Simulation summary

Within RPBE, Si at the Σ3 (112)[1-10] symmetric tilt grain boundary in fcc Rh (1.41 solute atoms per nm²) (remark: the same calculation in r2SCAN missed its lab check) is found to have an impurity segregation energy at its preferred segregation site, relative to its preferred site in bulk rhodium (negative if bound) of -0.40 eV.